Computed values

| crystal | symmetry | system | functional | remark | result |
|---|---|---|---|---|---|
| Hf2 O8 V1 Zr1 | P-42m, No. 111 | - | DFT-PBEsol | - | optical constant k at λ = 589 nm 0.019; refractive index at 193 nm 2.161 |
| Mo2FeB2 (molybdenum iron boride) | P4/mbm, No. 127 | +1.6% biaxial strain in the (110) plane | DFT-PBEsol | - | magnetic moment 0.36 Bohr magnetons per atom |
| Ga1 Ni1 Pd1 Si1 Sr1 | Pma2, No. 28 | - | MACE-MPA-0 (machine-learned potential) | - | formation energy per atom -0.61 eV atom⁻¹ |
| scheelite-type YVO4 | I41/a | +1.2% biaxial strain in the (100) plane | PET-OMat-S (machine-learned potential) | - | total energy per atom referenced to zero strain 2.137 meV atom⁻¹; mean in-plane stress σ∥ (positive = tensile) 2.321 GPa |
| Fe1 Mn1 Pt1 Ti1 | F-43m, No. 216 | +0.75% biaxial strain in the (001) plane | PBEsol+DMFT | - | largest paramagnetic-state d-shell local moment at long times 3.586 μ_B; highest instantaneous on-site magnetic moment of the d electrons 3.733 μ_B |
| S2 Se1 Zn3 | P63mc, No. 186 | at 8 GPa | DFT-PBEsol | - | lattice parameter along the a axis 3.730 Å; unit cell dimension c 18.47 Å; mass density 5.063 g cm⁻³; average nearest-neighbour interatomic distance 2.272 Å; minimum first-shell distance around S 2.247 Å; longest center-to-vertex distance in the S coordination polyhedron 2.272 Å |
| Ni2PdSn | Ama2 | at 4 GPa | MS0 | - | mean density of states in a window of roughly ±0.2 eV centred on EF 0.575 states/eV per atom |
| As4Se3 | R-3m | - | rev-vdW-DF2 | without LO-TO splitting | highest-frequency Γ mode without LO–TO splitting 261 cm-1 |
| Cu4 Mg1 P2 | P42/mnm, No. 136 | - | MACE-MPA-0 (machine-learned potential) | without LO-TO splitting | highest-frequency Γ mode without LO–TO splitting 340 cm-1 |
| Cs1 O2 Tm1 | R-3m, No. 166 | on the lattice of RbTmO2 | DFT-r2SCAN | - | magnetic moment 0.50 Bohr magnetons per atom |
| Al3 Zr2 | Cmcm, No. 63 | - | PET-MAD-S 1.6 (machine-learned potential) | - | GH 66.62 GPa; isotropic Young's modulus in the Voigt–Reuss–Hill (VRH) scheme 165.0 GPa; VRH Poisson's ratio 0.238; polycrystalline longitudinal elastic wave velocity vl 6.432 km/s; vt (polycrystal) 3.771 km/s; Debye temperature from elastic constants 469.2 K |
| As5 Ga6 In1 Sb2 | Imm2, No. 44 | - | PET-MAD-S 1.6 (machine-learned potential) | - | GH 34.27 GPa; isotropic Young's modulus in the Voigt–Reuss–Hill (VRH) scheme 85.72 GPa; VRH Poisson's ratio 0.251; empirically predicted hardness HV 5.175 GPa; polycrystalline longitudinal elastic wave velocity vl 4.365 km/s; vt (polycrystal) 2.518 km/s |